1. undercoordinated Si site (one dangling bond, back bonds to Ge, O and Si) with additional fluorine near the interface of HfO₂/SiO₂ on (001)-oriented Si₀.₅Ge₀.₅ pseudomorphically strained to Si, depth 0.4 Å in Si₀.₅Ge₀.₅, interface 4 = lower (001) Si₀.₅Ge₀.₅ face meeting SiO₂: HSE06 (remark: one site in one model; shallow levels aren't counted; a lower structure may be missing) stable charge state for E_F from E_V to E_C in Si₀.₅Ge₀.₅ 0.00 e
2. an O dangling bond (backed by one Si) near the interface of SiO2 on Si0.5Ge0.5(001) strained to Si, 5.5 Å into the amorphous SiO2 from interface 1: r²SCAN (remark: one site in one model; shallow levels aren't counted; a metastable neutral radical may be missing) stable charge state for E_F from E_V to E_C in Si₀.₅Ge₀.₅ -1 e